Simulation summary

PBEsol on HSE06 geometries gives the Si-vacancy pair (Si(Ga)–V(Ga)) in zinc-blende gallium monoarsenide [F4̄3m, cubic] (defect charge -1, electron spin 1/2, point symmetry ~C1) a net spin on all the As atoms of 0.82 electrons, a net spin on all the Ga atoms of 0.18 electrons and a net spin on all the Si atoms of 0.00 electrons.